| crystal | symmetry | system | method | remark | result |
|---|---|---|---|---|---|
| hexagonal-phase La2O3(0001), bare | - | band of the rock of CH3 bonded to Si (the higher in wavenumber of 2 such; 2 modes per cell) at the reacting site after the step SiMe3(NMe2) → SiMe3* + NMe2*, simulation cell of 1.2 nm² | r2SCAN+rVV10 | not checked against measurements; the product may have lower forms | infrared band strength per cell for out-of-plane polarisation 0.5 km/mol |
| amorphous GeO2 | - | reaction Ge-O + NH3 → Ge-NH2 + H-O of one molecule with one Ge-O bond, at one 1.76 Å bond picked for a low product, with the attacked Ge bonded to 4 O, and the leaving O to 2 Ge at an angle of 142° to the bond | rev-vdW-DF2 on r2SCAN+rVV10 geometries | barely checked against measurements; a learned potential made the glass; probably about 0.2 eV too low, to judge by coupled cluster on molecules | barrier height ΔE‡ relative to the infinitely separated molecule and glass -0.11 eV; activation energy Ea from the lowest-energy pre-reaction state at the bond 0.59 eV |
| cubic Dy2O3 | - | interstitial Ag | hybrid DFT (HSE06) | the guest may have taken a host atom's site | shortest Ag–O separation, defect charge -1 2.23 angstrom |
| α-quartz SiO2 | P3221 | C on O's site next to interstitial Cu, net spin 1 μB at charge 0 and 0 μB at charge -1, in a metastable form at charge -1 | hybrid DFT (HSE06) | such barriers missed their lab check, and real ones can be far lower | classical electron capture barrier at charge 0 from the configuration coordinate diagram 0.45 eV; Marcus-theory energy barrier to electron capture, initial charge 0 0.37 eV |
| a-HfAl2O5 | - | reaction Hf-O + H2 → Hf-H + H-O of one molecule with one Hf-O bond, at one 2.07 Å Hf–O bond chosen for a low-energy product, with the attacked Hf bonded to 7 O and the leaving O bonded to 2 Al and 1 Hf at 103° and 104° to the bond | r2SCAN+rVV10 | a learned potential made the glass | zero-point vibrational energy correction for the pre-reactive complex with respect to the separated molecule and glass 0.15 eV |
| HfO2 | Pca21 | Al on Hf's site next to Ta on Hf's site, charge +1, spin 1/2, about C1 symmetry, nucleus: O with 3 Hf at 2.02 to 2.22 Å, 2.68 Å from the atom with the most spin | r2SCAN on HSE06 geometries | the electron may be partly the host's own; in a test radical the isotropic part was over 25% off the all-electron value | ¹⁷O Fermi contact term -13.9 MHz; anisotropic part b of the ¹⁷O hyperfine interaction (A∥ = a_iso + 2b) -11.3 MHz |
| AbA CaC AbA CaC AbA-stacked 5-layer MoS2 | - | stacking notation starts at the bottom, capitals mark anions | rev-vdW-DF2 | not checked against measurements; this method probably binds layers somewhat too strongly | interlayer binding energy Eb per interface 22.65 meV Å⁻² |
| Si | - | Zn at a substitutional site paired with Ge at a substitutional site, total magnetic moment 1 μB for q = -1 and 0 μB for q = -2 | HISS + one-dimensional multiphonon theory with HSE06 coupling | from an extrapolated curve; other routes probably dominate; such values missed their lab check badly, and real capture can be far faster | direct non-radiative multiphonon capture cross-section for holes at 300 K, defect initially in charge state -2 1e-20 cm² |